tetragonal CoGa2 in P4/mmm, #123, (001) surface, 17.1 Å film by vdW-DF-cx -> work function Φ 4.03 eV
TiPdSi2 in P21/m, (010) surface, 5.3 Å film by DFT (LDA) -> work function Φ 4.45 eV